Computed values

| crystal | symmetry | system | method | remark | surface energy [J/m2] |
|---|---|---|---|---|---|
| Pd2Au8Ag (100) surface | C2/m, monoclinic | slab thickness = 14.0 Å | SG4 | doubtful: it includes the strain energy of another functional's geometry | 1.58 |